DFT results

Calculations on Li3Pb intermetallic (Fm-3m, No. 225) with r2SCAN+rVV10 yield a ρ of 5.18 g/cm³, a crystal binding energy relative to isolated atoms of 2.37 eV atom⁻¹ and a DOS at the Fermi level of 0.309 per eV per atom. As measured, it has a density of 5.06 g/cm³ (β-Li3Bi type, X-ray density, X-ray diffraction).
Calculations on the (331) surface of SrPt2 (Fd-3m) with r²SCAN yield a work function φ of 3.1 eV.
Calculations on the neodymium copper sulfide NdCuS2 (P2_1/c, No. 14) with HSE (remark: 4f levels left out) yield a calculated bandgap energy of 2.1 eV.
Calculations on the (210) surface of ZrOs (Pm-3m) with r²SCAN yield a surface energy γ of 2.8 J m-2.
Calculations on a neutral nitrogen-site vacancy in ZnGa3ON3 (P1, No. 1) (N-rich) with r²SCAN yield an E_form of 3.0 eV.
With r²SCAN, we obtain for MnNi3Ga intermetallic (C2/c, No. 15) a net spin moment of 0.0 μB/atom.
Calculations on the thallium silver sulfide TlAgS (Pnma, No. 62) with r2SCAN+rVV10 yield a calculated bandgap energy of 1.0 eV.
With r²SCAN, we obtain for the (210) surface plane of hafnium dodecaboride (Fm-3m, No. 225) a surface energy γ of 2.9 J m-2.
With r²SCAN, we obtain for Cs2Cd2O3 (P21/c) a net spin moment of 0.0 μB/atom.
Calculations on ordered AgGaTe0.5Se1.5 (C2, No. 5) with a fit to the RPA's screening (on r2SCAN's bands) yield an inverse screening radius of 1.20 Å⁻¹.
With HSE, we obtain for the calcium bismuth telluride CaBi2Te4 (R-3m, No. 166) a calculated bandgap energy of 1.2 eV.
With r²SCAN, we obtain for the (010) surface plane of calcium palladium germanide Ca2Pd2Ge (Fdd2, No. 43) (slab: large) a DFT-r2SCAN adsorption energy of atomic oxygen of -1.30 eV, a ΔE_ads(CO) at the r²SCAN level of -1.63 eV and an E_ads(O) − E_ads(CO) (r²SCAN) of 0.33 eV.